We ran r²SCAN+rVV10 on rescaled rev-vdW-DF2 geometries on outward hopping of atomic B at the Cu(100) facet (1.7 B atoms/nm², from the most stable subsurface site within 2.15 Å of the surface to the most stable surface site) (remark: not checked against measurements; a host atom moved far off its site; metastable, as a structure with a displaced host atom lies lower) and found that its overall classical barrier height (ZPE excluded) is 0.16 eV.